Calculated properties

Crystal & Space group & Functional & Remark & Result \\
\hline
MoNbS4 & Amm2 & r2SCAN+D3(BJ) & - & density 4.689 g/cm³; mean distance to the nearest neighbour 2.419 Å; lattice constant a 3.268 Å; lattice constant b 12.17 Å; lattice constant c 5.646 Å; mean distance from the Nb site to its 6 nearest neighbours 2.451 Å \\
ordered Ru2Ge0.5Si0.5 & P4/mmm & DFT (r2SCAN) & - & density 9.284 g/cm³; mean distance to the nearest neighbour 2.427 Å; lattice constant a 3.984 Å; lattice constant c 5.691 Å; mean distance from the Ru site to its 4 nearest neighbours 2.448 Å \\
VTaGe2Si2 & C2/m & DFT (r2SCAN) & - & density 8.276 g/cm³; mean distance to the nearest neighbour 2.655 Å; lattice constant a 8.755 Å; lattice constant b 3.274 Å; lattice constant c 6.527 Å; β of the conventional cell 111.7 ° \\
Sc6Ni2PdZn3 & Cmmm & DFT-PBEsol & - & density 5.620 g/cm³; mean distance to the nearest neighbour 2.761 Å; lattice constant a 4.569 Å; lattice constant b 13.71 Å; lattice constant c 6.509 Å; mean distance from Pd to its 8 nearest neighbours 2.781 Å \\
Zn6In3MgCa2 & I4mm & DFT (r2SCAN) & - & density 5.587 g/cm³; mean distance to the nearest neighbour 2.928 Å; lattice constant a 5.047 Å; lattice constant c 19.63 Å; mean distance from Mg to its 14 nearest neighbours 3.139 Å; mean distance from In to its 14 nearest neighbours 3.148 Å \\
SnPdNi2 & Cmcm & DFT (r2SCAN) & - & density 10.34 g/cm³; mean distance to the nearest neighbour 2.623 Å; lattice constant a 5.470 Å; lattice constant b 9.281 Å; lattice constant c 4.333 Å; mean distance from the Pd site to its 14 nearest neighbours 2.841 Å \\
GeNb3C3Sn & Pmm2 & r2SCAN+rVV10 & - & density 6.257 g/cm³; mean distance to the nearest neighbour 2.149 Å; lattice constant a 3.469 Å; lattice constant b 3.484 Å; lattice constant c 11.11 Å; mean distance from the Nb site to its first shell of neighbours 2.082 Å \\
AgPd5Te & P4/mmm & DFT (r2SCAN) & doubtful: two programs disagree under PBEsol & density 10.61 g/cm³; mean distance to the nearest neighbour 2.699 Å; lattice constant c 7.386 Å; mean distance from the Te site to its 8 nearest neighbours 2.650 Å \\
InGaAlAs3 & Imm2 & DFT (r2SCAN) & - & density 4.910 g/cm³; mean distance to the nearest neighbour 2.493 Å; lattice constant a 4.105 Å; lattice constant b 4.112 Å; lattice constant c 17.48 Å; mean distance from the As site to its 4 nearest neighbours 2.520 Å \\
TaNbVSi6 & P2 & DFT (r2SCAN) & - & density 6.555 g/cm³; mean distance to the nearest neighbour 2.518 Å; lattice constant a 4.686 Å; lattice constant b 6.489 Å; lattice constant c 4.730 Å; β of the conventional cell 119.7 ° \\
ScBa2O3Cl & P4/nmm & DFT (r2SCAN) & - & density 5.095 g/cm³; mean distance to the nearest neighbour 2.380 Å; lattice constant a 4.201 Å; lattice constant c 14.89 Å; mean distance from the Ba site to its first shell of neighbours 2.699 Å \\
InHf4B2P & P-6m2 & DFT (r2SCAN) & - & density 10.39 g/cm³; mean distance to the nearest neighbour 2.507 Å; lattice constant a 3.453 Å; lattice constant c 13.64 Å; mean distance from the Hf site to its first shell of neighbours 2.469 Å \\